| Crystal | Space group | Case | Functional | Result |
|---|---|---|---|---|
| Hg<sub>2</sub>Zn<sub>3</sub>Cd<sub>5</sub>S<sub>4</sub>Se<sub>6</sub> | Cm | - | PET-OMAD-S (machine-learned potential) | volume 25 Å³/atom |
| MoPt2Cu | P4/mmm | (110) surface, 5.8 Å film | r2SCAN+SOC | work function 5.0 eV |
| intermetallic ScZn<sub>2</sub>Ga | P4/mmm | - | HSE12s | density of states within about 0.4 eV of the Fermi level 0.447 states/eV per atom; shear modulus (Hill average) 46.62 GPa; Young's modulus (Hill average) 116.8 GPa; elastic constant C11 117.4 GPa; elastic constant C12 77.02 GPa; elastic constant C13 49.63 GPa |
| In<sub>2</sub>Al<sub>4</sub>As<sub>3</sub>Sb<sub>3</sub> | P3m1 | - | PBEsol | theoretical gap between filled and empty levels 0.000 eV |